Simulation summary

Within HSE06+D3, tetragonal cadmium indium sulfide (space group I-4) is found to have a formation enthalpy of -0.71 eV atom⁻¹.
Within r2SCAN+rVV10, monoclinic Cs₂Cd₂O₃ (space group P2₁/m) is found to have a density ρ of 5.95 g cm⁻³, an E_hull (compound itself excluded from the hull) of 13 meV atom⁻¹ and a cohesive energy Ec of 3.12 eV atom⁻¹.
orthorhombic YAgSe₂ (space group P2₁2₁2₁) was studied in r2SCAN+rVV10, where its formation enthalpy equals -1.42 eV atom⁻¹.
trigonal CeThN₃H (11-20) (space group P3m1) was studied in r2SCAN+rVV10, where its surface energy γ equals 1.33 J/m2.
monoclinic Si(BO₃)Cl (space group Cc) was studied in r2SCAN+rVV10, where its net spin moment equals 0.00 μB/atom.
Within r²SCAN, rhombohedral samarium aluminate is found to have a shear modulus μ of 130 GPa and a Young modulus of 323 GPa. In experiments on SmAlO3 (perovskite, Pnma), the shear modulus is 123 GPa (isotropic aggregate value).
hexagonal CsZr₂Te₃ (0001) (space group P-6m2) was studied in r²SCAN, where its surface energy γ equals 0.32 J/m2.
Within learned potential, on a structure that it relaxed and DFT didn't, the (100) surface of Mg3Cu5As4 (space group Pm) is found to have a H adsorption energy from a machine-learned potential (structure relaxed with the same potential) of -0.25 eV, a MLIP adsorption energy of CH₃ (MLIP-relaxed structure) of 0.30 eV and an adsorption energy difference E_ads(H) − E_ads(CH₃) from MLIP relaxations of -0.55 eV.
Within VASP (PBE, half hole), a surface made up of H₃CO–Si–Si(O)–Cl dimers is found to have an O 1s BE shift of -0.67 eV.
Within the study of doping limits (r2SCAN, against HSE06's band edges), rhombohedral Ba₂SeS (space group R-3m) is found to have a Fermi-level limit for hole doping, measured upward from the top of the valence band of -0.15 eV and an n-type doping limit below the conduction band minimum of -1.50 eV.
Within r²SCAN, Li2LaIrH8 (space group P-3) is found to have a density ρ of 5.21 g cm⁻³, an E_hull (compound itself excluded from the hull) of 7 meV atom⁻¹ and a cohesive energy Ec of 3.32 eV atom⁻¹.
Within r²SCAN, tetragonal Zr₂Ga (101) (space group I4/mcm) is found to have a workfunction of 3.59 eV.
TlCuSc2Se4 (space group R3m) was studied in r²SCAN, where its density ρ equals 5.89 g cm⁻³, its E_hull (compound itself excluded from the hull) equals 12 meV atom⁻¹ and its cohesive energy Ec equals 4.38 eV atom⁻¹.
Within r²SCAN, orthorhombic MoAl₃ (space group Immm) is found to have a maximum local magnetic moment of 0.52 Bohr magnetons, a magnetisation μ0M of 0.00 T, an abs((N_↑ − N_↓)/(N_↑ + N_↓)) at EF of 0.0 % and an E(lowest non-FM order) − E(FM) of -14 meV per magnetic atom.
threefold vacancy beside Ta and Sr in HfO2 at Δμ(O) = −1 eV was studied in HSE06, where its energy depth of the first captured electron equals 1.77 eV, its defect relaxation energy for the first captured electron equals 1.36 eV, its effective correlation energy U equals 0.286 eV and its binding energy Eb equals 2.09 eV.
SiC: 4H-SiC with 3 C, 1 P and 1 H added, and 1 Si removed, in charge state +1, structure 12444f was studied in our DFT code (PBEsol), where its energy relative to the initial configuration equals 0.96 eV.